| compound | system | theory | remark | result |
|---|---|---|---|---|
| interfacial N dangling bond backed by three Ga, with F added, in Si3N4 on the polar faces of GaN | depth 1.0 Å in the GaN, N-polar (000-1) face against Si3N4, interface 2 | r²SCAN | one site in one model; the site was built around H, so may be tight; a lower structure may be missing; a nearby site is lower; a lower state of another sort isn't counted; not checked against measurements | binding energy (positive if bound) relative to a free F atom (charge 0 before and after) 2.12 eV; binding energy (positive if bound) relative to a free F atom (Fermi level at the VBM of GaN) 2.12 eV |
| an O vacancy with added F near the interface of amorphous Hf0.5Zr0.5O2 on amorphous SiO2 | 1.2 Å into the amorphous Hf0.5Zr0.5O2 from interface 1 | r²SCAN | one site in one model; not checked against measurements | binding energy (positive if bound) relative to a free F atom (charge +1 before and after) 7.03 eV; binding energy (positive if bound) relative to a free F atom (Fermi level at the CBM of amorphous Hf0.5Zr0.5O2) 5.87 eV |
| nitrogen dangling bond with two Si neighbours and one Ga neighbour plus an added F atom, near the interface of Si3N4 grown on the polar faces of Al0.25Ga0.75N | d = 1.3 Å into a-Si3N4 from the metal-polar (0001) Al0.25Ga0.75N interface (#1) | r²SCAN | one site in one model; the site was built around H, so may be tight; a lower structure may be missing; the passivant doesn't stay bonded at the defect; the defect moves or rebonds away from this site; not checked against measurements | binding energy (positive if bound) relative to a free F atom (charge -1 before and after) 2.85 eV; binding energy (positive if bound) relative to a free F atom (Fermi level at the VBM of Al0.25Ga0.75N) 1.54 eV; binding energy (positive if bound) relative to a free F atom (Fermi level at mid-gap of Al0.25Ga0.75N) 3.14 eV; binding energy (positive if bound) relative to a free F atom (Fermi level at the CBM of Al0.25Ga0.75N) 4.59 eV |
| an O vacancy with added F near the interface of amorphous Al2O3 on amorphous SiO2 | 5.2 Å into the amorphous Al2O3 from interface 1 | HSE | one site in one model; not checked against measurements | binding energy (positive if bound) relative to a free F atom (charge 0 before and after) 5.73 eV; binding energy (positive if bound) relative to a free F atom (charge -1 before and after) 6.57 eV; binding energy (positive if bound) relative to a free F atom (Fermi level at the CBM of amorphous Al2O3) 5.90 eV |
| interfacial N dangling bond backed by three Ga, with F added, in SiO2 on the polar faces of GaN | depth 1.1 Å in the GaN, N-polar (000-1) face against SiO2, interface 2 | r²SCAN | one site in one model; the site was built around H, so may be tight; a lower structure may be missing; the passivant doesn't stay bonded at the defect; the defect moves or rebonds away from this site; not checked against measurements | binding energy (positive if bound) relative to a free F atom (charge -1 before and after) 2.38 eV; binding energy (positive if bound) relative to a free F atom (Fermi level at mid-gap of GaN) 2.24 eV; binding energy (positive if bound) relative to a free F atom (Fermi level at the CBM of GaN) 2.95 eV |